Calculated properties

Q: What does r2SCAN+U+rVV10 give for MnCaNaBr$_{5}$ in C2/c?
A: The magnetization M is 0.0 μ_B/atom.

Task: estimate the r2SCAN+rVV10 result for terbium platinum iodide (Tb7PtI12) in R-3.
Answer: net magnetisation without the 4f contribution 0.00 μB per formula unit